Simulation summary

PBEsol predicts that monoclinic Y5InN6 (space group P2/m) has a bulk modulus K of 170 GPa.

r2SCAN-L gives Sc2TiS4 (space group Cmmm) (on the lattice of Sc2HfS4) a net spin moment of 0.17 Bohr magnetons per atom.

HSE06+D3(BJ) predicts that As4Se4I3Br (space group Cm) has a formation energy per atom of -0.33 eV per atom.

HSE06 gives orthorhombic CuPd2Al4 (space group Cmmm) an electronic density of states near the Fermi level (within about 0.2 eV) of 0.221 states/eV per atom.

HSE06 gives cubic ScZrRhCu (space group F-43m) (+0.75% biaxial strain in the (001) plane) a cell volume per atom of 17.4 A^3/atom.

HSE06 gives monoclinic MnGaP2O8 (space group C2) a highest spin magnetic moment among all atomic sites of 3.377 μB.

PET-MAD-S 1.6 (machine-learned potential) gives monoclinic NaLiBF5 (space group C2/c) a cell volume per atom of 11.3 A^3/atom.

PBEsol predicts that Sr4SbTe2Cl (space group I4/mmm) (-1.2% biaxial strain in the (100) plane) has a computed direct gap Eg,dir of 0.867 eV.

r²SCAN gives tetragonal V2In (space group I4/mmm) (+3% uniaxial strain along [001]) an average transverse strain of -0.731 %.

PBEsol gives orthorhombic ordered BaMgSi0.5Ge0.5 (space group Pmc2_1) a modulus of rigidity (Hill average) of 24.34 GPa, a Young's modulus (Voigt–Reuss–Hill average) of 59.92 GPa, a VRH Poisson's ratio of 0.231, a speed of sound (longitudinal, polycrystalline) of 3.997 km/s, a polycrystalline transverse sound velocity of 2.365 km/s and a Debye temperature from elastic constants of 260.1 K.

PBEsol gives monoclinic In2Ga4AlAsSb6 (space group Cm) a modulus of rigidity (Hill average) of 28.00 GPa, a Young's modulus (Voigt–Reuss–Hill average) of 70.90 GPa, a maximum phonon frequency at Γ (simulation cell) of 309.9 1/cm, an alloy formation enthalpy from the Imm2 parent compounds Ga6AlAsSb6 and In6AlAsSb6 of 5.505 meV atom⁻¹, a VRH Poisson's ratio of 0.266 and a HV (empirical estimate) of 4.228 GPa.

PBEsol gives cubic MnCoPtAl (space group F-43m) a C12 of 173.1 GPa, a C44 of 125.4 GPa, a highest spin magnetic moment among all atomic sites of 3.386 μB, a VRH Poisson's ratio of 0.319, a speed of sound (longitudinal, polycrystalline) of 5.402 km/s and a polycrystalline transverse sound velocity of 2.784 km/s.